Cl diffusion along the Σ3 (110) twist grain boundary in bcc Mo; r2SCAN (remark: this method missed its lab check); diffusion barrier of the Cl_MoV_Mo pair along [1-12]: 1.98 eV; diffusion barrier of the Cl_MoV_Mo pair along [1-1-1]: 1.65 eV; energy barrier for Cl interstitial or interstitialcy migration along [1-12]: 1.24 eV; energy barrier for Cl interstitial or interstitialcy migration along [1-1-1]: 1.27 eV